We ran MACE-MPA-0 (machine-learned potential) on Sn4ZnS5 (I4/mmm) and found that its wavenumber of the lowest-lying optical phonon at the Brillouin zone centre (negative if imaginary) is -126.2 1/cm.
When wurtzite AlSb is calculated with DFT-LDA, the wavenumber of the lowest-lying optical phonon at the Brillouin zone centre (negative if imaginary) is 48.25 1/cm.